Crystal & Symmetry & Case & Functional & Density [g/cm3] & E$_{coh}$ per atom [eV/atom] & Total density of states (TDOS) at E$_F$ [per eV per atom] \\
\hline
MnSiB & Cmcm & no spin & PBE & 5.54 & 5.05 & 0.92 \\